CdI2-type SiS$_2$
functional: RPA@r²SCAN
energy relative to the P6322 structure: -237.2 meV/atom